First-principles data

We ran ωB97M-V//r2SCAN+rVV10 on the reaction Ga(CF3COO)* + F* + CF3COOH(g) → Ga(CF3COO)2* + HF(g) at a top Ga atom (originally bonded to 5 F) on 5-fold site on the GaF3(01-12) surface (2.01 nm² surface cell) (remark: not checked against measurements; a state may be metastable) and found that its reaction energy for uptake of the ligand is -0.20 eV.